Simulation summary

Formula	Symmetry	System	Theory	Remark	Result
Sn4CuAu2	C2/m	-	r2SCAN+SOC	-	DOS within ~0.4 eV of EF 0.353 states/eV per atom
Zr3CN2	P-6m2	O on the N site (site 1 of 2), 1 of 12 replaced	HSE12s	doubtful: the average over energy may be far from the value at the Fermi level itself, and can even change the other way	DOS within ~0.4 eV of EF 0.218 states/eV per atom
Ti4MnRh3	P4/mmm	-	r2SCAN+SOC	doubtful: the cells may differ in a second way, such as a distortion that only some of them made, so their differences needn't come from the stated change	DOS within ~0.4 eV of EF 0.822 states/eV per atom
Sc5Ge2Te2	Cmce	neutral Te vacancy, 36-atom simulation cell	r²SCAN	-	DOS within ~0.4 eV of EF 0.863 states/eV per atom
Au3Ni8Sc	R3m	-	r2SCAN+rVV10	-	DOS within ~0.4 eV of EF 1.052 states/eV per atom
Ni2Fe2ZrHf7As4	Cm	-	r²SCAN	-	DOS within ~0.4 eV of EF 0.634 states/eV per atom; enthalpy of mixing ΔH_mix from the Pm end members Zr4FeNiAs2 and Hf4FeNiAs2 4.397 meV atom⁻¹
MnCu2Ga	P4/mmm	-	r2SCAN+rVV10	-	DOS within ~0.4 eV of EF 0.360 states/eV per atom; maximum local spin moment 3.593 μB
InCuAg4	P4/mmm	Au on the Ag site (13-fold site), 1 of 16 replaced	PBEsol	-	DOS within ~0.4 eV of EF 0.296 states/eV per atom